Simulation summary

Nb3InBi in No. 139 by r²SCAN+rVV10 → formation energy 0.0 eV per atom
CuFe2HfC2O4F12 in No. 15 by r²SCAN+rVV10 → formation energy -2.5 eV per atom
Bi4Ni3S9 in No. 12 by r²SCAN+rVV10 → formation energy -0.4 eV per atom
MnRhCuAl2 in I4mm by r2SCAN meta-GGA → formation energy -0.6 eV per atom
MnCrO2 in No. 122 by r²SCAN+U → formation energy -1.7 eV per atom
Ga4Al2Te3S3 in No. 36 by r²SCAN+rVV10 → formation energy -0.7 eV per atom
Zn2NiO3 in P-3m1 by HSEsol → formation energy -1.5 eV per atom
Cu3GaO3 in No. 1 by r2SCAN meta-GGA → formation energy -1.0 eV per atom
SrRu2Si in No. 63 by r2SCAN meta-GGA → formation energy -0.3 eV per atom
TiTa2O7 in I-4m2 by r²SCAN+rVV10 → formation energy -3.2 eV per atom
MgBeWMoN4 in No. 160 by r2SCAN meta-GGA → formation energy -0.9 eV per atom
SrCoO2F in No. 4, NM calculation by r²SCAN+U → formation energy -2.5 eV per atom
Ga5Ge3 in P2/m, no spin by r2SCAN meta-GGA → formation energy 0.0 eV per atom
MgNi5As4 in P42mc by r²SCAN+rVV10 → formation energy -0.3 eV per atom
Zr5B3 in I4/mcm by r2SCAN meta-GGA → formation energy -0.4 eV per atom
YCr in Pbcm by r2SCAN meta-GGA → formation energy 0.1 eV per atom